Computed values

Crystal, Case, Theory, Remark, Result
"diamond(111), with one H on each top C atom, after replacing 1.1 H per nm² by F", 0.88 nm² cell, r2SCAN+rVV10, from a provisional projection, "baseline mean ICOHP per surviving C–C back bond, prior to modification, surface C that goes on to bond 1 added F -10.78 eV; average back-bond ICOHP to C after surface modification (unbroken bonds, surface C with 1 added F) -11.03 eV"
"hexagonal 4H-SiC(11-20), initially bare, with O adsorbed at 3.7 per nm²", 1.07 nm² cell, r2SCAN+rVV10, "a lower structure may exist; a rebuilt layer, which a real surface needn't reach; from a provisional projection", "back-bond strength as mean ICOHP before modification, Si–C bonds that stay intact at surface Si bonding to 1 added O -7.86 eV; mean ICOHP of the intact Si–C back bonds after modification, for surface Si bonded to 1 added O -7.11 eV"